Calculated properties

Task: estimate the r2SCAN+rVV10 result for the band of the antisymmetric deformation of SiH3 bonded to Si (2 modes per cell) at the reacting site after the step Si2H6(g) → Si2H5* + H* (at an adatom and the nearest rest atom (bare Si and bare Si)) on clean Si(111)-2×2 with adatoms (1.5 nm² cell) (remark: the product may have lower forms).
Answer: intensity-weighted mean harmonic frequency 932 cm⁻¹ and harmonic frequency of the deuterated isotopologue (D replacing H) 670 cm⁻¹

Task: estimate the r2SCAN+rVV10 result for the band of the O-H stretch of OH bonded to Hf (the 2nd highest in wavenumber of 3 such; one mode per cell) at the reacting site before the step Hf-O-H* + ZrCl4 → Hf-O-ZrCl3* + HCl (earlier: HfCl4 binds at O-H and loses Cl as HCl, then H2O replaces the grafted group's Cl with OH, releasing HCl (three times)) on α-cristobalite SiO$_2$(101) with a single-silanol density of 4.9 nm⁻² (1.6 nm² cell) (remark: such values missed their lab check in r2SCAN+rVV10).
Answer: harmonic frequency 3852 cm⁻¹, anharmonic vibrational frequency in the Morse approximation 3667 cm⁻¹ and harmonic frequency of the deuterated isotopologue (D replacing H) 2806 cm⁻¹